Calculated properties

1. La3NiPd (C2/m), (001) surface, ending in Pd over La: r²SCAN tensile surface stress averaged over directions 0.3 N/m
2. (010) GaAuCu$_{2}$ surface (#59), outermost layer a half-occupied layer of Cu, subsurface AuGa: r²SCAN tensile surface stress averaged over directions 0.7 N/m
3. (110) Zn$_{7}$Mo surface (#225), outermost layer a half-occupied layer of Zn, subsurface MoZn$_{3}$: r²SCAN tensile surface stress averaged over directions 1.8 N/m
4. (110) Ru$_{2}$Sr$_{3}$O$_{9}$ surface (#2), outermost layer O, subsurface Sr$_{2}$O$_{4}$, O and 2 O: r²SCAN tensile surface stress averaged over directions 0.1 N/m
5. (111) L12 Ir$_{3}$Ta surface, outermost layer Ir3Ta, subsurface Ir3Ta: r²SCAN tensile surface stress averaged over directions 3.3 N/m
6. Cu3AsS4 (P-43m), (100) surface, ending in half a plane of Cu over 2 S: r²SCAN tensile surface stress averaged over directions 0.0 N/m
7. (150) beta-Cu$_{4}$BaS$_{3}$ surface, outermost layer a half-occupied layer of Cu, subsurface BaS$_{3}$: r²SCAN tensile surface stress averaged over directions -0.1 N/m
8. (110) SnCrGaO$_{6}$ surface (#102), outermost layer O, subsurface 2 O: r²SCAN tensile surface stress averaged over directions 1.5 N/m